Calculated properties

Q: What does r2SCAN+rVV10 give for the reaction Sn-O + H2 → Sn-H + H-O of one molecule with one Sn-O bond in amorphous phase of SnO<sub>2</sub> (at one 2.03 Å bond picked as typical, with the attacked Sn bonded to 6 O, and the leaving O to 3 Sn at angles of 107° and 127° to the bond, before the molecule comes) (remark: a learned potential made the glass)?
A: The Bader charge of the attacked Sn is 2.52 e and the Bader charge of the leaving O is -1.28 e.